Simulation summary

Formula, Space group, System, Method, Remark, Ionisation energy [eV]
Na3HoCl6, P21/c, "(010) surface, 3.6 Å film", PBEsol, -, 6.68
Ga2In2Se3Te, -, 2D sheet, PBEsol, doubtful, 5.96
InMoO4, P21/c, "(001) facet, 7.3 Å film", LDA, -, 6.57
FeSeS, P21/c, "(010) surface, 13.8 Å film", r2SCAN, -, 5.13